Computed values

formula; case; functional; remark; activation barrier relative to the adsorbed reactant [eV]
RuO(C₂H₅)F₃* dissociation to RuO(C₂H₄)F₃* + H* at the (0001) surface of ruthenium; -; RPBE//rev-vdW-DF2; -; 1.00
decomposition of surface-bound SiH₃OC(CH₃)(CHC(CH₃)(O)) to adsorbed acetylacetonate and adsorbed SiH₃ on molybdenum (111); acac: acetylacetonate; r2SCAN+rVV10//rev-vdW-DF2; "the same calculation in rev-vdW-DF2 missed its lab check; a lower, chelated state may have been missed; it probably has a faster way to split; only an estimate, as no saddle converged"; 0.07